Calculated properties

ScZr3N3 (Cm); GGA-PBEsol; atomic volume 13 Å³/atom
Ti2VMo2 (I4/mmm); r²SCAN; atomic volume 16 Å³/atom